crystal; space group; functional; result
Na3Dy3HfS8; R-3m, no. 166; r2SCAN; "hole mass (in the ab plane) 0.65 m_e; hole mass (along c) 4.7 m_e"
C10H16ClNO; P21, no. 4; r2SCAN+rVV10; "hole mass (along a) 2.2 m_e; hole mass (along b) 7.3 m_e"
C8N4S3; P21/c, no. 14; r2SCAN+rVV10; "hole mass (at 5° from the normal to the ab plane) 2.4 m_e; hole mass (at 5° from a) 3.4 m_e; hole mass (along b) 3.7 m_e"
Li2Ba2CeO5; C2/m, no. 12; r2SCAN; "hole mass (at 14° from the normal to the bc plane) 1.5 m_e; hole mass (along b) 3.0 m_e; hole mass (at 14° from c) 4.2 m_e"
CeFe2GeO6; C2/m, no. 12; r2SCAN+U; "hole mass (along b) 2.5 m_e; hole mass (along c) 24 m_e"
CuIrTaO6; P42nm, no. 102; r2SCAN; "hole mass (in the ab plane) 3.8 m_e; hole mass (along c) 6.8 m_e"
MnZr(BO3)2; R-3; r2SCAN+U; "hole mass (in the ab plane) 3.5 m_e; hole mass (along c) 4.8 m_e"
RbAl(NH2)4; P4/n, no. 85; r2SCAN+rVV10; "hole mass (in the ab plane) 17 m_e; hole mass (along c) 2.7 m_e"
C17H10BrNO4; P21, no. 4; r2SCAN+rVV10; "hole mass (along b) 18 m_e; hole mass (at 11° from [101]) 26 m_e"
AcScUO6; P-31c, no. 163; r2SCAN; "hole mass (in the ab plane) 3.3 m_e; hole mass (along c) 1.7 m_e"
LiNb13O33; C2/m, no. 12; r2SCAN; hole mass (along b) 2.5 m_e
In6IBr5; C2/m, no. 12; r2SCAN+rVV10; "hole mass (at 10° from c) 0.20 m_e; hole mass (at 10° from the normal to the bc plane) 0.32 m_e; hole mass (along b) 0.44 m_e"
HfZr3O8; P1, no. 1; r2SCAN; "hole mass (at 4° from the normal to the ab plane) 1.2 m_e; hole mass (at 4° from b) 2.7 m_e; hole mass (at 2° from the normal to the bc plane) 7.6 m_e"
CoSO4·H2O; C2/c; r2SCAN+U; "hole mass (along b) 4.2 m_e; hole mass (at 3° from the normal to the ab plane) 5.5 m_e; hole mass (at 3° from a) 17 m_e"
AgSeCl5; C2/c, no. 15; r2SCAN+rVV10; "hole mass (at 2° from the normal to the ab plane) 0.63 m_e; hole mass (at 2° from a) 1.7 m_e"
AgPd2F5; C2/m, no. 12; r2SCAN; "hole mass (along c) 0.46 m_e; hole mass (normal to the bc plane) 30 m_e"